Calculated properties

Compound & Space group & Case & Method & Result & lab value \\
\hline
ZrAsSe & P4/nmm, tetragonal & - & r²SCAN & ρ$_{calc}$ 6.83 g/cm³; energy above the convex hull of competing phases 90 meV/atom; Fermi-level density of states 0.36 per eV per atom & - \\
Cu$_2$MgSiSe$_2$S$_2$ & Pmn2$_1$, orthorhombic & temperature: 600, bands: hse06, carriers: electrons, doping: 19 & phonons at Γ and the response to a field (r2SCAN) & static dielectric constant ε$_s$ (AMSET input) 8.6; effective polar-optical-phonon (POP) energy 39 meV & - \\
Zr$_3$N$_2$ & Immm, orthorhombic & - & r²SCAN & average volume per atom 14.7 A^3/atom & - \\
pyrochlore Ca$_2$Ta$_2$O$_7$ & - & - & r²SCAN & enthalpy of formation -3.31 eV atom⁻¹ & - \\
V$_5$C$_2$ & P-1, triclinic & (1 3 -2) facet & r²SCAN & surface energy σ 3.10 J m-2 & - \\
InSe & Pnnm, orthorhombic & - & r2SCAN+rVV10 & enthalpy of formation -0.64 eV atom⁻¹ & InSe (phase not stated): formation enthalpy = -118 kJ/mol, or -0.6115 eV/atom (298.15 K) \\
PdAsSe & P213 & - & r²SCAN & electrical resistivity of a square nanowire 8 nm wide at 300 K (r2SCAN, with any SOC correction) 63.1 micro-ohm cm; Drude scattering time τ at 300 K 9.92 fs; phonon contribution to the resistivity at 77 K from Ziman's formula with the r2SCAN functional and any spin-orbit coupling (SOC) correction 6.02 micro-ohm cm; plasma energy ħω_p (r2SCAN) 3.60 eV; relative increase in electron-phonon resistivity with temperature at 300 K in r²SCAN (spin-orbit correction included, if any) 0.361 % per K; resistivity along the most resistive direction divided by that along the least resistive (r²SCAN, any spin-orbit correction included) 1.00 & - \\
ZrTi7N8 & Fm-3m & - & r²SCAN & enthalpy of formation -1.91 eV atom⁻¹ & - \\
Hf4TaN5 & I4/m & (100) surface & r²SCAN & surface energy σ 2.06 J m-2 & - \\
CrGeS$_3$ & R-3, rhombohedral & - & r2SCAN+rVV10 & magnetization M 0.00 μ_B/atom & - \\
Cu2Ga2Te3Se & C2 & - & Boltzmann equation in r2SCAN & off-diagonal share of κ$_{lat}$ at 300 K with the r2SCAN meta-GGA 0.92 %; κ$_L$,max/κ$_L$,min at 300 K (r2SCAN, BTE) 1.08; smallest eigenvalue of the κ$_L$ tensor at 300 K (r2SCAN-BTE) 8.73 W/(m·K); mode-averaged phonon linewidth normalized by frequency at 300 K with the r2SCAN meta-GGA 1.3 %; average κ$_L$ at 300 K (BTE, r2SCAN) 8.98 W/(m·K) & - \\
BaSrZn & P4/nmm, tetragonal & - & rev-vdW-DF2 & average volume per atom 38.6 A^3/atom & - \\